First-principles data

Q: What does r2SCAN+rVV10 give for amorphous HfO2 with 6.7 OH per nm², after adsorbing 0.8 HCl per nm² (1.20 nm² cell) (remark: a rebuilt layer, which a real surface needn't reach; one patch of a glass that a learned potential made)?
A: The mean Bader charge (added Cl bonded to 1 Hf) is -0.76 e and the mean Cl-Hf bond length (added Cl bonded to 1 Hf) is 2.610 Å.

Q: What does r2SCAN+rVV10 give for MgO(100) (initially clean) + 11.4 HF(ads) per nm² (in-plane supercell area: 1.41 nm2) (remark: a rebuilt layer, which a real surface needn't reach)?
A: The mean Bader charge (added H bonded to 1 O) is 0.60 e and the mean H-O bond length (added H bonded to 1 O) is 0.965 Å.

Task: estimate the r2SCAN+rVV10 result for β-Ga2O3(010) prehydroxylated to 5.8 terminal and 5.8 bridging OH per nm² and then modified by exchanging 0.7 OH per nm² for Cl (in-plane supercell area: 1.37 nm2).
Answer: mean Bader charge (added Cl bonded to 1 Ga) -0.65 e and mean Cl-Ga bond length (added Cl bonded to 1 Ga) 2.241 Å

Task: estimate the r2SCAN+rVV10 result for Cl-adsorbed Al(111) (θ = 10.9 Cl/nm², initially adsorbate-free surface) (in-plane supercell area: 0.83 nm2) (remark: a rebuilt layer, which a real surface needn't reach).
Answer: mean Bader charge (added Cl bonded to 1 Al) -0.82 e and mean Cl-Al bond length (added Cl bonded to 1 Al) 2.097 Å

Task: estimate the r2SCAN+rVV10 result for Si(100)-(2×1):H (one H on each dimer atom) with 6.8 H per nm² replaced by F (in-plane supercell area: 1.18 nm2).
Answer: mean Bader charge (added F bonded to 1 Si) -0.87 e and mean F-Si bond length (added F bonded to 1 Si) 1.601 Å

Task: estimate the r2SCAN+rVV10 result for InGaZnO4 (amorphous, initially bare) after HBr adsorption to a surface coverage of 1.7 per square nanometer (in-plane supercell area: 1.16 nm2) (remark: a rebuilt layer, which a real surface needn't reach; one patch of a glass that a learned potential made).
Answer: mean Bader charge (added Br bonded to 2 Zn) -0.56 e and mean Br-Zn bond length (added Br bonded to 2 Zn) 2.479 Å

Task: estimate the r2SCAN+rVV10 result for HF-adsorbed fluorinated m-ZrO2(-111) (rearranged, with surface F, 1.5 HF/nm²) (in-plane supercell area: 1.33 nm2).
Answer: mean Bader charge (added F bonded to 2 Zr) -0.75 e and mean F-Zr bond length (added F bonded to 2 Zr) 2.149 Å

Q: What does r2SCAN+rVV10 give for F-exchanged β-Si3N4(0001) (initially 6.0 NH2 and 6.0 NH per nm², 4.0 NH2 per nm² replaced by F) (in-plane supercell area: 1.50 nm2)?
A: The mean Bader charge (added F bonded to 1 Si) is -0.89 e and the mean F-Si bond length (added F bonded to 1 Si) is 1.601 Å.

Q: What does r2SCAN+rVV10 give for a restructured surface of fluorine-containing amorphous Al2O3 following uptake of 1.8 HF per nm² (in-plane supercell area: 1.11 nm2) (remark: a rebuilt layer, which a real surface needn't reach; one patch of a glass that a learned potential made)?
A: The mean Bader charge (added H bonded to 1 O) is 0.66 e and the mean H-O bond length (added H bonded to 1 O) is 0.975 Å.

Task: estimate the r2SCAN+rVV10 result for initially bare Cu(100), after adsorbing 23.7 O per nm² (1.01 nm² cell) (remark: a rebuilt layer, which a real surface needn't reach; its electronic state is in doubt; r2SCAN+rVV10's magnetism here may be an artefact).
Answer: mean Bader charge (added O bonded to 4 Cu, with at least one of those over 0.6 Å above it) -1.11 e and mean O-Cu bond length (added O bonded to 4 Cu, with at least one of those over 0.6 Å above it) 1.900 Å

Q: What does r2SCAN+rVV10 give for hydroxylated α-cristobalite SiO2(101) with 4.9 single silanols per nm², after adsorption of 0.6 HCl per nm² (in-plane supercell area: 1.63 nm2)?
A: The mean Bader charge (added H bonded to 1 O) is 0.58 e and the mean H-O bond length (added H bonded to 1 O) is 0.961 Å.

Q: What does r2SCAN+rVV10 give for initially bare bixbyite-type In2O3(111) after O → 2 F exchange at 10.1 O sites per nm² (in-plane supercell area: 1.78 nm2) (remark: a rebuilt layer, which a real surface needn't reach)?
A: The mean Bader charge (added F bonded to 3 In) is -0.77 e and the mean F-In bond length (added F bonded to 3 In) is 2.247 Å.

Task: estimate the r2SCAN+rVV10 result for fluorine-terminated wurtzite ZnO(0001) with 5.6 F/nm² in bridging sites, after HF adsorption at 7.4 molecules/nm² (in-plane supercell area: 1.08 nm2) (remark: a rebuilt layer, which a real surface needn't reach; the polar slab has an unscreened field).
Answer: mean Bader charge (added H bonded to 1 O) 0.66 e and mean H-O bond length (added H bonded to 1 O) 0.987 Å

Q: What does r2SCAN+rVV10 give for S-adsorbed Mo(110) (θ = 4.8 S/nm², initially adsorbate-free surface) (in-plane supercell area: 0.84 nm2)?
A: The mean Bader charge (added S bonded to 3 Mo) is -0.83 e and the mean S-Mo bond length (added S bonded to 3 Mo) is 2.428 Å.

Task: estimate the r2SCAN+rVV10 result for AlN(0001), with NH2 on three in four of the top Al atoms and NH3 on the rest, after adsorbing 6.0 HF per nm² (1.00 nm² cell) (remark: the polar slab has an unscreened field).
Answer: mean Bader charge (added H bonded to 1 N) 0.42 e and mean H-N bond length (added H bonded to 1 N) 1.026 Å